Calculations on CoCu₂S₃ [No. 59] (uniaxial strain ∥ [001]: +0.5%) with PET-MAD-S 1.6 (machine-learned potential) yield an energy relative to the unstrained structure of 0.013 meV atom⁻¹ and a uniaxial stress σ (positive in tension) of 0.091 GPa.
Calculations on HRhS₂ [No. 31] (-1.6% isotropic strain within the (010) plane) with r2SCAN+D3(BJ) yield an energy relative to the unstrained structure of 4.878 meV atom⁻¹ and an average in-plane stress (σxx + σyy)/2 (tensile > 0) of -3.121 GPa.
With PET-OMat-S+D3(BJ) (machine-learned potential), we obtain for Cd₃Be₂SSe₄ [No. 119] (+1.5% isotropic strain within the (001) plane) an energy relative to the unstrained structure of 2.060 meV atom⁻¹ and an average in-plane stress (σxx + σyy)/2 (tensile > 0) of 0.959 GPa.
With DFT-PBEsol, we obtain for LaY₃Ge₂Mo₂O₁₆ [No. 5] (+1.5% isotropic strain within the (010) plane) an energy relative to the unstrained structure of 4.845 meV atom⁻¹ and an average in-plane stress (σxx + σyy)/2 (tensile > 0) of 4.206 GPa.
With DFT (r2SCAN), we obtain for ordered InP₀.₂As₀.₈ [No. 44] (+2.25% biaxial strain parallel to (100), zero out-of-plane strain) an energy relative to the unstrained structure of 11.77 meV atom⁻¹ and an average in-plane stress (σxx + σyy)/2 (tensile > 0) of 2.865 GPa.
With GFN1-xTB (tight binding), we obtain for GaAlP2 [P3m1] (-1% biaxial strain in the (0001) plane) an energy relative to the unstrained structure of 2.172 meV atom⁻¹ and an average in-plane stress (σxx + σyy)/2 (tensile > 0) of -1.625 GPa.
With DFT (r2SCAN), we obtain for titanite-type CaGe2O5 [C2/c] (+1.2% biaxial strain in the (100) plane) an energy relative to the unstrained structure of 2.992 meV atom⁻¹ and an average in-plane stress (σxx + σyy)/2 (tensile > 0) of 3.867 GPa.
With PET-OMAD-S (machine-learned potential), we obtain for ordered Ga₀.₈Al₀.₂As₀.₂P₀.₈ [No. 44] (applied [100]–[010] shear of +6.75%) an energy relative to the unstrained structure of 8.525 meV atom⁻¹ and a shear component of the stress tensor of 1.946 GPa.